When substitutional Cl at the O site in amorphous InGaZnO4 quenched at 270 K/ps is calculated with DFT-r2SCAN (remark: a learned potential made the glass; not checked against measurements; some of its traps are shallow in r2SCAN, and may ionise in a larger cell), the standard deviation over sites of the transition level (+1/-1) is 0.16 eV.